Formula & Space group & Theory & Heat of formation [eV per atom] \\
\hline
trigonal Zn$_{3}$S$_{2}$Te & P3m1, #156 & GGA-PBEsol & -0.6 \\
tetragonal NiCs$_{2}$Cl$_{5}$ & I4mm, #107 & HSE & -1.5 \\
tetragonal VSc$_{2}$AsO$_{8}$ & I-4m2, #119 & GGA-PBEsol & -2.6 \\
orthorhombic ZnAgCu$_{5}$O$_{8}$ & Immm, #71 & MACE-MPA-0 (machine-learned potential) & -0.7 \\